DFT results

r2SCAN run on In3Ga3N4Sb2 [P3m1] finished: density of states within about 0.4 eV of the Fermi level = 0.184 states/eV per atom
r2SCAN run on FrNa2AsS4 [I-42m] finished: energy of formation = -0.96 eV/atom